rhombohedral CuTcF₆ in R3̄ by PBEsol -> volume per atom 12.4 Å3/atom
monoclinic Ag₃Cl₅ in C2/m by PET-OMat-S (machine-learned potential) (remark: doubtful: it relaxed to a cell whose proportions differ from the given one's by over 8%) -> volume per atom 27.0 Å3/atom
hexagonal TiCr₂AlC₂ (chromium titanium aluminum carbide) in P6₃/mmc by HSEsol (remark: doubtful) -> volume per atom 11.2 Å3/atom
rhombohedral Zr₃PtS₆Se₂ in R3̄m by GFN1-xTB (tight binding) -> volume per atom 22.6 Å3/atom